ordered W0.5Mo0.5N [P63/mmc], +1% uniaxial strain along [1-100] by MACE-MPA-0 (machine-learned potential) → volume 10.0 Å³/atom
AlBN2 [P3m1], +2.25% shear strain between [1-100] and [11-20] by GW (G₀W₀@PBE) → computed electronic band gap 5.59 eV